Simulation summary

AuZn2AlTe4 (space group I-42m), on the lattice of AgZn2AlTe4 by rev-vdW-DF2 => calculated min. direct gap 0.427 eV
Cu2CaSiSe4 (space group I-42m) by optB88-vdW => calculated band-gap energy 0.99 eV
NiPbO3 (space group R-3) by HSE (remark: doubtful: it relaxed to a cell whose proportions differ from the given one's by over 8%) => maximum zone-centre phonon frequency ω_max of the modelled cell 717.9 cm-1
2H-niobium diselenide, +4.5% biaxial strain in the (0001) plane by HSE06+D3(BJ) => lowest zone-center optical phonon frequency (negative if imaginary) 17.29 cm-1